First-principles data

InGaZnO<sub>4</sub> in the amorphous state, Ga atom (neighbours O at 1.77, 1.79 and 1.88 Å; nearest metal Zn at 2.94 Å; 1.78 Å from the defect) at an O vacancy (charge +1; the missing O was bonded to 2 Ga and 1 Zn; nearest metals Ga at 1.8 Å, Ga at 1.8 Å, Zn at 2.4 Å, Ga at 3.9 Å and In at 3.9 Å)
functional: DFT-r2SCAN
remark: a learned potential made the glass; this form is never the stable one in HSE06
s-projected atomic spin population (PAW sphere): 0.031 electrons
spin-up minus spin-down p occupancy of the atom's PAW sphere: 0.067 electrons
d-projected spin population within the atomic PAW sphere: 0.014 electrons

amorphous indium gallium oxide with an atomic In:Ga ratio of 1:5, In atom (neighbours O at 2.07, 2.09, 2.10, 2.17 and 2.34 Å; nearest metal Ga at 3.26 Å; 5.02 Å from the defect) at an O vacancy (charge +1; the missing O was bonded to 1 In and 2 Ga; nearest metals Ga at 1.5 Å, Ga at 2.5 Å, In at 2.6 Å, In at 3.4 Å and Ga at 3.6 Å)
functional: HSE06 on r2SCAN geometries
remark: a learned potential made the glass; this form is never the stable one in HSE06
s-projected atomic spin population (PAW sphere): 0.004 electrons
spin-up minus spin-down p occupancy of the atom's PAW sphere: 0.003 electrons
d-projected spin population within the atomic PAW sphere: 0.001 electrons

In<sub>2</sub>O<sub>3</sub> in the amorphous state, O atom (neighbours In at 2.11 Å (which has 5 O), In at 2.19 Å (6 O), In at 2.31 Å (6 O), In at 2.37 Å (4 O); 3.1 Å from the defect) at an O vacancy (charge +1; the missing O was bonded to 4 In; nearest metals In at 2.0 Å, In at 2.3 Å, In at 2.4 Å, In at 2.8 Å and In at 4.0 Å)
functional: DFT-r2SCAN
remark: a learned potential made the glass; it may ionize in a larger cell; this form is never the stable one in HSE06
s-projected atomic spin population (PAW sphere): 0.008 electrons
spin-up minus spin-down p occupancy of the atom's PAW sphere: 0.078 electrons

amorphous gallium zinc oxide with an atomic Ga:Zn ratio of 1:1, Ga atom (neighbours O at 1.80, 1.84 and 1.86 Å; nearest metal Zn at 2.84 Å; 2.02 Å from the defect) with the most spin in its sphere at an O vacancy (charge +1; the missing O was bonded to 2 Ga and 2 Zn; nearest metals Zn at 1.9 Å, Ga at 2.0 Å, Ga at 2.5 Å, Zn at 2.6 Å and Zn at 3.1 Å)
functional: HSE06 on r2SCAN geometries
remark: a learned potential made the glass; this form is never the stable one in HSE06
s-projected atomic spin population (PAW sphere): 0.046 electrons
spin-up minus spin-down p occupancy of the atom's PAW sphere: 0.073 electrons
d-projected spin population within the atomic PAW sphere: 0.017 electrons

amorphous indium zinc oxide with an atomic In:Zn ratio of 1:5, O atom (neighbours Zn at 1.99 Å (which has 4 O), Zn at 2.00 Å (3 O), Zn at 2.01 Å (4 O), Zn at 2.15 Å (4 O); 2.68 Å from the defect) at an O vacancy (charge +1; the missing O was bonded to 4 Zn; nearest metals Zn at 1.8 Å, Zn at 2.1 Å, Zn at 2.3 Å, Zn at 2.6 Å and Zn at 3.6 Å)
functional: DFT-r2SCAN
remark: a learned potential made the glass; it may ionize in a larger cell; this form is never the stable one in HSE06
s-projected atomic spin population (PAW sphere): 0.005 electrons
spin-up minus spin-down p occupancy of the atom's PAW sphere: 0.037 electrons

Ga<sub>2</sub>O<sub>3</sub> in the amorphous state, O atom (neighbours Ga at 1.87 Å (which has 4 O), Ga at 1.92 Å (4 O), Ga at 2.07 Å (5 O); 2.29 Å from the defect) at an O vacancy (charge +1; the missing O was bonded to 3 Ga; nearest metals Ga at 1.7 Å, Ga at 2.0 Å, Ga at 2.3 Å, Ga at 3.1 Å and Ga at 3.2 Å)
functional: HSE06 on r2SCAN geometries
remark: a learned potential made the glass; this form is never the stable one in HSE06
s-projected atomic spin population (PAW sphere): 0.008 electrons
spin-up minus spin-down p occupancy of the atom's PAW sphere: 0.031 electrons

amorphous indium zinc oxide with an atomic In:Zn ratio of 1:2, O atom (neighbours Zn at 2.04 Å (which has 4 O), In at 2.13 Å (4 O), In at 2.22 Å (6 O), In at 2.31 Å (6 O); 2.98 Å from the defect) at an O vacancy (charge +1; the missing O was bonded to 4 In; nearest metals In at 1.9 Å, In at 2.1 Å, In at 2.5 Å, Zn at 2.9 Å and In at 2.9 Å)
functional: LAK on r2SCAN geometries
remark: a learned potential made the glass; it may ionize in a larger cell; this form is never the stable one in HSE06
s-projected atomic spin population (PAW sphere): 0.007 electrons
spin-up minus spin-down p occupancy of the atom's PAW sphere: 0.071 electrons

amorphous gallium zinc oxide with an atomic Ga:Zn ratio of 5:1, O atom (neighbours Ga at 1.86 Å (which has 4 O), Ga at 1.88 Å (4 O), Zn at 1.97 Å (4 O); H at 2.27 Å; 2.27 Å from the defect) at interstitial H (charge 0; as H on metal; nearest metals Zn at 1.8 Å, Zn at 2.3 Å, Ga at 2.5 Å, Ga at 2.9 Å and Ga at 3.1 Å)
functional: HSE06 on r2SCAN geometries
remark: a learned potential made the glass; this form is never the stable one in HSE06
s-projected atomic spin population (PAW sphere): 0.006 electrons
spin-up minus spin-down p occupancy of the atom's PAW sphere: 0.091 electrons

amorphous indium gallium zinc oxide with an atomic ratio of In:Ga:Zn = 2:3:1, O atom (neighbours Ga at 1.84 Å (which has 4 O), Ga at 1.90 Å (5 O), Ga at 2.16 Å (4 O), Ga at 2.25 Å (5 O); 2.34 Å from the defect) at an O vacancy (charge +1; the missing O was bonded to 1 In, 2 Ga and 1 Zn; nearest metals Ga at 1.8 Å, Ga at 2.3 Å, In at 2.3 Å, Zn at 2.8 Å and Ga at 3.4 Å)
functional: HSE06 on r2SCAN geometries
remark: a learned potential made the glass; this form is never the stable one in HSE06
s-projected atomic spin population (PAW sphere): 0.006 electrons
spin-up minus spin-down p occupancy of the atom's PAW sphere: 0.042 electrons

amorphous gallium zinc oxide with an atomic Ga:Zn ratio of 1:5, Ga atom (neighbours O at 1.84, 1.93, 1.94, 1.98 and 2.11 Å; nearest metal Zn at 2.91 Å; 4.17 Å from the defect) at interstitial H (charge 0; as H on metal; nearest metals Zn at 1.7 Å, Zn at 1.8 Å, Zn at 3.0 Å, Zn at 3.1 Å and Zn at 3.3 Å)
functional: DFT-r2SCAN
remark: a learned potential made the glass; this form is never the stable one in HSE06
s-projected atomic spin population (PAW sphere): -0.001 electrons
spin-up minus spin-down p occupancy of the atom's PAW sphere: 0.000 electrons
d-projected spin population within the atomic PAW sphere: 0.001 electrons

amorphous indium gallium zinc oxide with an atomic ratio of In:Ga:Zn = 2:1:1, In atom (neighbours O at 2.11, 2.16, 2.21, 2.24, 2.27 and 2.30 Å; nearest metal Zn at 3.17 Å; 4.74 Å from the defect) at an O vacancy holding one H (charge 0; as H on metal; the missing O was bonded to 3 In and 1 Zn; nearest metals In at 1.8 Å, Zn at 2.1 Å, In at 2.2 Å, In at 2.4 Å and Ga at 3.3 Å)
functional: HSE06 on r2SCAN geometries
remark: a learned potential made the glass; it may ionize in a larger cell; this form is never the stable one in HSE06
s-projected atomic spin population (PAW sphere): 0.001 electrons
spin-up minus spin-down p occupancy of the atom's PAW sphere: -0.001 electrons
d-projected spin population within the atomic PAW sphere: 0.000 electrons

amorphous In-Ga-Zn oxide (In:Ga:Zn = 5:1:6), H atom (neighbours Ga at 1.65 Å (which has 3 O), In at 1.88 Å (4 O); nearest O at 2.72 and 2.77 Å) at an O vacancy holding two H (charge +1; as two H on metals; the missing O was bonded to 2 In and 1 Ga; nearest metals Ga at 1.7 Å, In at 2.1 Å, Zn at 3.1 Å, In at 3.3 Å and Zn at 3.3 Å)
functional: HSE06 on r2SCAN geometries
remark: a learned potential made the glass; the structure isn't a minimum in HSE06; this form is never the stable one in HSE06
s-projected atomic spin population (PAW sphere): 0.001 electrons

amorphous indium gallium oxide with an atomic In:Ga ratio of 2:1, In atom (neighbours O at 2.06, 2.08, 2.14, 2.25 and 2.38 Å; nearest metal In at 3.19 Å; 2.09 Å from the defect) at an O vacancy (charge +1; the missing O was bonded to 4 In; nearest metals In at 2.1 Å, In at 2.1 Å, In at 2.4 Å, In at 2.4 Å and Ga at 3.8 Å)
functional: LAK on r2SCAN geometries
remark: a learned potential made the glass; it may ionize in a larger cell
s-projected atomic spin population (PAW sphere): 0.034 electrons
spin-up minus spin-down p occupancy of the atom's PAW sphere: 0.038 electrons
d-projected spin population within the atomic PAW sphere: 0.012 electrons

amorphous In-Ga-Zn oxide (In:Ga:Zn = 1:1:2), H atom (neighbours Zn at 1.72 Å (which has 4 O), In at 1.85 Å (4 O); nearest O at 2.42 and 2.56 Å) at interstitial H (charge 0; as H on metal; nearest metals Zn at 1.7 Å, In at 1.8 Å, Zn at 2.7 Å, Ga at 3.3 Å and In at 3.4 Å)
functional: LAK on r2SCAN geometries
remark: a learned potential made the glass; the structure isn't a minimum in HSE06; this form is never the stable one in HSE06
s-projected atomic spin population (PAW sphere): 0.060 electrons

amorphous indium gallium zinc oxide with an atomic ratio of In:Ga:Zn = 1:3:6, Ga atom (neighbours O at 1.86, 1.87 and 1.93 Å; nearest metal Zn at 3.03 Å; 1.75 Å from the defect) with the most spin in its sphere at an O vacancy (charge +1; the missing O was bonded to 2 Ga and 1 Zn; nearest metals Ga at 1.7 Å, Zn at 2.6 Å, Zn at 3.1 Å, Ga at 3.2 Å and Zn at 3.5 Å)
functional: HSE06 on r2SCAN geometries
remark: a learned potential made the glass; this form is never the stable one in HSE06
s-projected atomic spin population (PAW sphere): 0.176 electrons
spin-up minus spin-down p occupancy of the atom's PAW sphere: 0.128 electrons
d-projected spin population within the atomic PAW sphere: 0.002 electrons

amorphous gallium zinc oxide with an atomic Ga:Zn ratio of 1:2, Zn atom (neighbours O at 1.94, 1.96, 1.98, 2.11 and 2.44 Å; nearest metal Zn at 2.69 Å; 4.85 Å from the defect) at an O vacancy (charge +1; the missing O was bonded to 1 Ga and 2 Zn; nearest metals Zn at 1.4 Å, Ga at 1.8 Å, Zn at 3.0 Å, Zn at 3.3 Å and Ga at 3.4 Å)
functional: HSE06 on r2SCAN geometries
remark: a learned potential made the glass; this form is never the stable one in HSE06
s-projected atomic spin population (PAW sphere): 0.003 electrons
spin-up minus spin-down p occupancy of the atom's PAW sphere: 0.002 electrons
d-projected spin population within the atomic PAW sphere: 0.002 electrons

amorphous In-Ga oxide (In:Ga = 1:2), O atom (neighbours Ga at 1.86 Å (which has 4 O), Ga at 1.91 Å (4 O), Ga at 2.04 Å (4 O); 2.67 Å from the defect) at an O vacancy holding one H (charge 0; as H on metal; the missing O was bonded to 2 In and 1 Ga; nearest metals In at 1.8 Å, Ga at 1.9 Å, In at 2.4 Å, Ga at 3.2 Å and Ga at 3.3 Å)
functional: LAK on r2SCAN geometries
remark: a learned potential made the glass; it may ionize in a larger cell; this form is never the stable one in HSE06
s-projected atomic spin population (PAW sphere): 0.006 electrons
spin-up minus spin-down p occupancy of the atom's PAW sphere: 0.037 electrons

amorphous In-Zn oxide (In:Zn = 2:1), Zn atom (neighbours O at 1.87, 1.94 and 2.00 Å; nearest metal In at 2.96 Å; 2.36 Å from the defect) at an O vacancy holding one H (charge 0; as H on metal; the missing O was bonded to 3 In; nearest metals In at 1.7 Å, Zn at 2.4 Å, In at 2.5 Å, Zn at 2.5 Å and Zn at 3.2 Å)
functional: HSE06 on r2SCAN geometries
remark: a learned potential made the glass; the structure isn't a minimum in HSE06; it may ionize in a larger cell; this form is never the stable one in HSE06
s-projected atomic spin population (PAW sphere): -0.002 electrons
spin-up minus spin-down p occupancy of the atom's PAW sphere: 0.010 electrons
d-projected spin population within the atomic PAW sphere: 0.016 electrons

amorphous In-Ga oxide (In:Ga = 1:1), O atom (neighbours Ga at 1.84 Å (which has 4 O), In at 2.12 Å (5 O), In at 2.20 Å (5 O); 2.53 Å from the defect) at an O vacancy (charge +1; the missing O was bonded to 2 In and 1 Ga; nearest metals In at 1.9 Å, In at 2.0 Å, Ga at 2.3 Å, Ga at 3.6 Å and Ga at 3.6 Å)
functional: LAK on r2SCAN geometries
remark: a learned potential made the glass; this form is never the stable one in HSE06
s-projected atomic spin population (PAW sphere): 0.006 electrons
spin-up minus spin-down p occupancy of the atom's PAW sphere: 0.043 electrons

amorphous In-Ga-Zn oxide (In:Ga:Zn = 2:1:2), In atom (neighbours O at 2.12, 2.16, 2.18, 2.19, 2.20 and 2.24 Å; nearest metal In at 3.14 Å; 5.31 Å from the defect) at an O vacancy (charge +1; the missing O was bonded to 1 In and 3 Zn; nearest metals In at 2.2 Å, Zn at 2.2 Å, Zn at 2.3 Å, Zn at 2.5 Å and Zn at 3.7 Å)
functional: LAK on r2SCAN geometries
remark: a learned potential made the glass; it may ionize in a larger cell; this form is never the stable one in HSE06
s-projected atomic spin population (PAW sphere): 0.003 electrons
spin-up minus spin-down p occupancy of the atom's PAW sphere: 0.000 electrons
d-projected spin population within the atomic PAW sphere: 0.000 electrons

amorphous indium gallium zinc oxide with an atomic ratio of In:Ga:Zn = 1:4:1, Ga atom (neighbours O at 1.87, 1.89 and 1.90 Å; nearest metal Ga at 3.06 Å; 1.75 Å from the defect) with the most spin in its sphere at an O vacancy (charge +1; the missing O was bonded to 1 In and 2 Ga; nearest metals Ga at 1.8 Å, Ga at 2.0 Å, In at 3.1 Å, Ga at 3.2 Å and Zn at 3.3 Å)
functional: LAK on r2SCAN geometries
remark: a learned potential made the glass; this form is never the stable one in HSE06
s-projected atomic spin population (PAW sphere): 0.143 electrons
spin-up minus spin-down p occupancy of the atom's PAW sphere: 0.109 electrons
d-projected spin population within the atomic PAW sphere: 0.007 electrons

amorphous In-Ga-Zn oxide (In:Ga:Zn = 2:1:3), Ga atom (neighbours O at 1.84, 1.86 and 1.86 Å; nearest metal Zn at 3.02 Å; 1.82 Å from the defect) with the most spin in its sphere at an O vacancy (charge +1; the missing O was bonded to 1 In, 1 Ga and 2 Zn; nearest metals Ga at 1.8 Å, Zn at 2.2 Å, Zn at 2.3 Å, In at 2.5 Å and Zn at 3.5 Å)
functional: DFT-r2SCAN
remark: a learned potential made the glass; this form is never the stable one in HSE06
s-projected atomic spin population (PAW sphere): 0.074 electrons
spin-up minus spin-down p occupancy of the atom's PAW sphere: 0.095 electrons
d-projected spin population within the atomic PAW sphere: 0.006 electrons

amorphous gallium zinc oxide with an atomic Ga:Zn ratio of 2:1, O atom (neighbours Ga at 1.84 Å (which has 3 O), Ga at 1.87 Å (4 O), Zn at 1.91 Å (4 O); 2.87 Å from the defect) at an O vacancy (charge +1; the missing O was bonded to 2 Ga and 1 Zn; nearest metals Ga at 1.7 Å, Ga at 1.8 Å, Zn at 2.2 Å, Zn at 3.0 Å and Ga at 3.0 Å)
functional: LAK on r2SCAN geometries
remark: a learned potential made the glass; this form is never the stable one in HSE06
s-projected atomic spin population (PAW sphere): 0.004 electrons
spin-up minus spin-down p occupancy of the atom's PAW sphere: 0.049 electrons

amorphous indium zinc oxide with an atomic In:Zn ratio of 1:3, In atom (neighbours O at 2.17, 2.23, 2.23, 2.25, 2.28 and 2.31 Å; nearest metal Zn at 2.89 Å; 4.71 Å from the defect) at an O vacancy (charge +1; the missing O was bonded to 1 In and 3 Zn; nearest metals In at 1.9 Å, Zn at 2.2 Å, Zn at 2.5 Å, Zn at 2.5 Å and In at 3.3 Å)
functional: DFT-r2SCAN
remark: a learned potential made the glass; it may ionize in a larger cell; this form is never the stable one in HSE06
s-projected atomic spin population (PAW sphere): 0.009 electrons
spin-up minus spin-down p occupancy of the atom's PAW sphere: 0.000 electrons
d-projected spin population within the atomic PAW sphere: 0.000 electrons